Simulation summary

Q: What does r²SCAN give for an In atom (with a share of the trapped electrons; neighbours O at 2.19, 2.22, 2.32 and 2.33 Å; nearest metal Ga at 2.78 Å; 2.63 Å from the defect) at interstitial H (charge -1; as a hydroxyl; nearest metals Ga at 2.4 Å, In at 2.6 Å, Ga at 2.7 Å, Ga at 2.9 Å and Ga at 2.9 Å) in amorphous In-Ga-O with In:Ga = 1:5 (remark: not checked against measurements; a learned potential made the glass; metals trap two of the electrons, and in HSE06 such forms are almost never as stable as charge +1; without the cell's charged background, about 0.2 eV higher per unit of positive charge; with the core hole its sign may differ)?
A: The initial-state In 1s core-level binding energy shift relative to the In average in the defect-free film is 0.06 eV and the initial-state In 1s core-level shift (CLS) from the same atom's binding energy in the pristine structure is -0.17 eV.

Task: estimate the r²SCAN on r²SCAN+rVV10 geometries result for an Al atom (in C6H18AlN3; bonded to 3 N, and to Ge of the surface) of reacted Al(NMe2)3 (inserted into a surface Ge-Si bond) on Si0.5Ge0.5(100)-(2×1) slab whose dimer atoms each carry one H (coverage 0.82 per nm²) (remark: one random arrangement of the alloy; other products may be lower).
Answer: Al Bader charge (ground state) 2.31 e, Bader charge of Al with the core hole (hole charge included) 2.07 e and ΔN_Bader of the adsorbate (core-hole state minus ground state, overestimates charge transfer) 0.81

Q: What does r²SCAN-D4//ωB97X-D3(BJ) give for the reactant complex of the gas-phase protolysis Al(CH3CH(CH3)O)(CH3)2 + PH3 → Al(CH3CH(CH3)O)(CH3)(PH2) + CH4 (singlet) (remark: not checked against measurements)?
A: The H(298 K) − ΣH(free reactants, 298 K) is -40.1 kJ/mol.

Task: estimate the r²SCAN result for a Zn atom (bonded to 3 O; to 5 O without the defect; 3.19 Å from the defect) at an O vacancy holding one H (charge +1; as H on metal; the missing O was bonded to 1 In and 3 Zn; nearest metals In at 2.0 Å, Zn at 2.1 Å, Zn at 2.3 Å, Zn at 3.1 Å and Zn at 3.2 Å) in amorphous In-Zn-O with In:Zn = 1:5 (remark: such values missed their lab check; a learned potential made the glass).
Answer: zinc-67 quadrupolar coupling C_Q 53.1 MHz and η (EFG) 0.23

Q: What does HSE06 on r²SCAN+rVV10 geometries give for Li and P co-doped wurtzite AlN (16.7% and 16.7% of cation sites, respectively) (stress-free, one quasi-random Al32Li8P8N48 cell, uniform polarization reversal through the layered hexagonal structure) (remark: not checked against measurements)?
A: The polarization switching barrier is 209.9 meV per formula unit.

Task: estimate the rev-vdW-DF2 result for N2H4* → NH2NH* + H* on EtCp-precovered Rh(111) (1.9 EtCp/nm²) (1.57 nm² cell) (remark: this method missed its lab check on clean surfaces' barriers; the clean surface's cell may differ in width).
Answer: coverage-induced shift of the transition-state energy from its clean-surface value, both relative to the gas phase 0.43 eV

Task: estimate the HSE06 on r²SCAN geometries result for an O atom (bonded to 3 In and 1 Zn; to 3 In and 2 Zn without the defect; 2.19 Å from the defect) at an O vacancy holding one H (charge +1; as H on metal; the missing O was bonded to 2 In, 1 Ga and 1 Zn; nearest metals Ga at 1.8 Å, Zn at 2.1 Å, In at 2.2 Å, In at 2.5 Å and In at 3.4 Å) in amorphous In-Ga-Zn-O (In:Ga:Zn = 3:2:1) (remark: such values missed their lab check; a learned potential made the glass).
Answer: C_Q(¹⁷O) -3.61 MHz

Q: What does PBEsol ΔSCF on r²SCAN+rVV10 geometries give for a C atom (in a molecule with no bond to the surface; bonded to H, C and 2 Co) of intact adsorbed dicobalt hexacarbonyl tert-butylacetylene on α-cristobalite SiO2(101) with 4.9 single silanols per nm² (coverage 0.61 per nm²) (remark: its lab check passed, but had no case like this)?
A: The C 1s BE (vs. E_vac of the adsorbate-free surface, one-point calibration to experiment) is 289.85 eV.

Q: What does ωB97X-D3(BJ) give for the reactant-side complex (gas-phase protolysis, Ni(CH3O)Cl + CH3OH → Ni(CH3O)2 + HCl) (triplet)?
A: The ΔS(298 K, 1 bar) relative to separated reactants is -152.8 J/(mol K), the Σq_Hirshfeld (atoms of reactant 1) is -0.21 e and the net spin population on the first reactant fragment is 1.95.

Q: What does rev-vdW-DF2 give for subsurface interstitial H under the ferromagnetic Ni(111) surface (the most weakly bound atom of an adsorbed layer of 10.5 H atoms/nm² (5 per cell), with the others left on the surface, most stable site up to 2.15 Å deep)?
A: The max. host atom displacement (combined effect of all H in the cell) is 0.09 Å and the H-induced host strain energy (supercell total for all H atoms) is 0.15 eV.

Task: estimate the r²SCAN+rVV10 result for the band of the bend of SiH bonded to three Si (the lower in wavenumber of 2 such; one mode per cell) beside the reacting site before the step SiH3CH3(g) → SiH2CH3* + H* (at two bonded surface atoms (bare Si and bare Si)) on Si(110) covered with hydrogen except at the reacting site (1.3 nm² cell) (remark: not checked against measurements).
Answer: integrated IR absorption intensity per cell, polarised along the surface normal 0.5 km/mol

Task: estimate the CCSD(T)//ωB97X-D3(BJ) result for the gas-phase insertion AlF3 + GeH2 → Al(GeH2F)F2 (remark: a species has a lower isomer).
Answer: ΔrH(298 K) -57.4 kJ/mol